First-principles data

| crystal | symmetry | system | expt. | method | remark | result |
|---|---|---|---|---|---|---|
| film of HfPdSn(110) on CdSnAs2(110) | - | - | - | r²SCAN+rVV10 | - | work of interfacial separation 2.17 J m-2; shortest interatomic distance across the interface 2.53 Å; dipole potential step across the interface 0.151 eV |
| film of TiSi2(111) [Fddd] on MgAg(100), fit 4 | - | - | - | r²SCAN+rVV10 | - | work of interfacial separation 1.84 J m-2; shortest interatomic distance across the interface 2.46 Å; work function difference (TiSi2 minus MgAg) 0.290 eV |
| junction between Ge0.71875Si0.28125 and Si (substrate: Si0.75Ge0.25(110)) | - | - | - | HSE06 + spin-orbit coupling | - | electron barrier from Ge0.71875Si0.28125 into Si -0.284 eV; hole barrier from Ge0.71875Si0.28125 into Si 0.652 eV; calculated bandgap of Ge0.71875Si0.28125 0.685 eV; calculated bandgap of Si 1.05 eV |
| Pm-3m PrCd(111) on R3m MoS2(0001) | - | - | - | r²SCAN+rVV10 with HSE06 band edges | this method failed a lab check: a barrier's change between two metals on one substrate; 4f levels left out | electron Schottky barrier 0.426 eV; hole Schottky barrier 0.985 eV |
| Fe | Im-3m | no spin | Fe (Im-3m): density = 7.87 g/cm³ (at STP), cohesive energy = 406 kJ/mol (enthalpy of atomisation) | r²SCAN | - | density 9.16 g/cm³; energy of cohesion 3.61 eV atom⁻¹; DOS at the Fermi level 2.641 per eV per atom |
| a-B2O3/4H-SiC gate stack | - | - | - | r²SCAN | a learned potential made the glass | mass density of the insulator 1.55 g/cm³; optical permittivity of the dielectric 1.93 |
| GaAs/In0.1875Al0.0625Ga0.75As0.8125P0.1875 on GaAs(001) | - | - | - | HSE06 + spin-orbit coupling | - | electron barrier from GaAs into In0.1875Al0.0625Ga0.75As0.8125P0.1875 -0.0315 eV; hole barrier from GaAs into In0.1875Al0.0625Ga0.75As0.8125P0.1875 0.0560 eV; calculated bandgap of GaAs 1.30 eV; calculated bandgap of In0.1875Al0.0625Ga0.75As0.8125P0.1875 1.33 eV |
| BaZrO3/BaSnO3 on BaSnO3(001) | - | - | - | a dielectric-dependent hybrid + spin-orbit coupling | this method failed a lab check: barrier for electrons | electron barrier from BaZrO3 into BaSnO3 -2.34 eV |
| film of Sn(110) on hexagonal YSi2(10-11), fit 4 | - | - | - | r²SCAN+rVV10 | - | work of interfacial separation 1.09 J m-2; shortest interatomic distance across the interface 2.64 Å; work function difference (Sn minus YSi2) 0.407 eV |
| film of VN(100) on SrIn2P2(0001) | - | - | - | r²SCAN+rVV10 | - | shortest interatomic distance across the interface 2.36 Å; dipole potential step across the interface -0.823 eV |
| monolayer GaSe stacked on monolayer MoSe2 | - | - | - | r²SCAN+rVV10 | - | binding energy per unit area 14.4 meV Å⁻²; interlayer distance 3.53 Å; interlayer dipole step -0.0337 eV |
| film of rhombohedral Al2O3(01-12) on InI(001) | - | - | - | r²SCAN+rVV10 | - | work of interfacial separation 0.536 J m-2; shortest interatomic distance across the interface 2.38 Å; dipole potential step across the interface -0.0966 eV |